DFT results

r2SCAN+U gives CrTa2O6 (space group P21/c) a calculated density of 8.10 g cm⁻³ and a decomposition energy ΔEd (compound minus competing phases) of 22 meV/atom.